PET-OMat-S (machine-learned potential) gives Fe$_3$PtNi$_2$ (No. 12) a lowest Γ-point phonon frequency excluding acoustic modes (imaginary reported as negative) of 124.1 cm⁻¹.
EAM (force field) predicts that PtCuAl3 (P3m1) (-1% biaxial strain in the (0001) plane) (remark: doubtful: it relaxed to a cell whose proportions differ from the given one's by over 8%) has a lowest Γ-point phonon frequency excluding acoustic modes (imaginary reported as negative) of 70.26 cm⁻¹.
MACE-MPA-0 (machine-learned potential) gives TiMo (No. 65) (+1% strain applied along the [001] axis) a lowest Γ-point phonon frequency excluding acoustic modes (imaginary reported as negative) of 167.6 cm⁻¹.
PET-MAD-S 1.6 (machine-learned potential) gives KLaAl$_2$Ge$_2$ (No. 25) a lowest Γ-point phonon frequency excluding acoustic modes (imaginary reported as negative) of 60.53 cm⁻¹.
rVV10 predicts that Ga2TeSe (P-6m2) (at 4 GPa) has a lowest Γ-point phonon frequency excluding acoustic modes (imaginary reported as negative) of 32.64 cm⁻¹.
SevenNet-0 (machine-learned potential) predicts that TlIn$_3$N$_4$ (No. 156) has a lowest Γ-point phonon frequency excluding acoustic modes (imaginary reported as negative) of 45.65 cm⁻¹.
PBE gives HgZn$_2$SeTe$_2$ (No. 156) a lowest Γ-point phonon frequency excluding acoustic modes (imaginary reported as negative) of 23.14 cm⁻¹.
MACE-MPA-0 (machine-learned potential) gives Li$_4$Pd$_2$AgAl (No. 166) a lowest Γ-point phonon frequency excluding acoustic modes (imaginary reported as negative) of 64.28 cm⁻¹.
PET-OMat-S (machine-learned potential) predicts that CaZrAl$_8$ (No. 12) has a lowest Γ-point phonon frequency excluding acoustic modes (imaginary reported as negative) of 63.20 cm⁻¹.
PBE gives Mg2SiO4 (Fd-3m) a lowest Γ-point phonon frequency excluding acoustic modes (imaginary reported as negative) of 196.2 cm⁻¹, a relative permittivity ε$_r$ (electronic contribution, averaged over directions) of 3.040, a directionally averaged long-wavelength refractive index of 1.744 and a double refraction (n$_e$ − n$_o$) of 0.000. As measured, Mg2SiO4 (forsterite, Pnma) has a size of the birefringence of 0.035 (at 589 nm). As measured, Mg2SiO4 (olivine) has a refractive index of 1.651 (at 589 nm, mean index).
PBEsol gives GaAl3N4 (Pm) (+0.75% biaxial strain in the (001) plane) a lowest Γ-point phonon frequency excluding acoustic modes (imaginary reported as negative) of 173.6 cm⁻¹, a relative permittivity ε$_r$ (electronic contribution, averaged over directions) of 4.867 and a directionally averaged long-wavelength refractive index of 2.206.
SevenNet-0 (machine-learned potential) gives ordered Cd$_{0.25}$Hg$_{0.25}$Zn$_{0.5}$S (No. 156) (under biaxial strain of +1.2% in the (0001) plane) a lowest Γ-point phonon frequency excluding acoustic modes (imaginary reported as negative) of 31.69 cm⁻¹.
PET-OMAD-S (machine-learned potential) predicts that RhCuAl$_2$ (No. 123) has a lowest Γ-point phonon frequency excluding acoustic modes (imaginary reported as negative) of 133.3 cm⁻¹.
PBE predicts that KYS$_2$ (No. 166) has a lowest Γ-point phonon frequency excluding acoustic modes (imaginary reported as negative) of 99.08 cm⁻¹, a relative permittivity ε$_r$ (electronic contribution, averaged over directions) of 4.772, a directionally averaged long-wavelength refractive index of 2.184 and a double refraction (n$_e$ − n$_o$) of -0.283.
CHGNet 0.3.0 (machine-learned potential) gives IrCu$_2$ (No. 164) a lowest Γ-point phonon frequency excluding acoustic modes (imaginary reported as negative) of 72.15 cm⁻¹.
PBE gives Pd2CuAg (C2/m) a lowest Γ-point phonon frequency excluding acoustic modes (imaginary reported as negative) of 87.21 cm⁻¹.
PBE gives NiRu (No. 123) (cell parameters taken from NiFe) a lowest Γ-point phonon frequency excluding acoustic modes (imaginary reported as negative) of 213.0 cm⁻¹.
PET-OMat-S (machine-learned potential) gives AgIn$_2$ (No. 225) a lowest Γ-point phonon frequency excluding acoustic modes (imaginary reported as negative) of 99.63 cm⁻¹.
r2SCAN predicts that Th2N2S (I4/mmm) has a lowest Γ-point phonon frequency excluding acoustic modes (imaginary reported as negative) of 40.75 cm⁻¹, a relative permittivity ε$_r$ (electronic contribution, averaged over directions) of 7.362 and a directionally averaged long-wavelength refractive index of 2.713.
PET-OMat-S (machine-learned potential) predicts that ZrNbCu$_2$ (No. 38) has a lowest Γ-point phonon frequency excluding acoustic modes (imaginary reported as negative) of 93.95 cm⁻¹.
PET-OMat-S (machine-learned potential) predicts that rock-salt HfC (No. 225) (under biaxial strain of -1% in the (001) plane) has a lowest Γ-point phonon frequency excluding acoustic modes (imaginary reported as negative) of 356.7 cm⁻¹.
Tersoff (force field) predicts that high quartz (SiO$_2$) (under biaxial strain of +1.5% in the (0001) plane) has a lowest Γ-point phonon frequency excluding acoustic modes (imaginary reported as negative) of -110.9 cm⁻¹.
PBE predicts that ordered In$_{0.5}$Ga$_{0.5}$P$_{0.5}$As$_{0.5}$ (No. 115) (under biaxial strain of -3.6% in the (110) plane) has a lowest Γ-point phonon frequency excluding acoustic modes (imaginary reported as negative) of 49.13 cm⁻¹.
PBEsol predicts that Ca$_2$NH (No. 164) (-3% strain applied along the [0001] axis) has a lowest Γ-point phonon frequency excluding acoustic modes (imaginary reported as negative) of 186.9 cm⁻¹ and a relative permittivity ε$_r$ (electronic contribution, averaged over directions) of 5.774.